Simulation summary

compound & system & functional & remark & Hirshfeld charge on the Se atom [e] & Hirshfeld charge on the diethylamido ligand [e] & Hirshfeld charge on the hydroxo ligand [e] & Hirshfeld spin population on the Se atom & Hirshfeld spin population on the diethylamido ligand & Hirshfeld spin population on the hydroxo ligand \\
\hline
gaseous Se(NEt2)(OH)⁺ & doublet, cation of: (diethylamido)(hydroxo)selenium & ωB97X-D3(BJ) & the ion is at best metastable & 0.49 & 0.48 & 0.03 & 0.39 & 0.57 & 0.04 \\